Simulation summary

hexagonal LiMn₃Co₃P₄ in P-6m2, no. 187 by DFT-LDA (remark: the magnetic order is undecided) => total magnetic moment per atom 0.06 μ_B/atom
triclinic La(SO₄)I in P-1, no. 2 by BEEF-vdW => mass per unit volume 4.58 g cm⁻³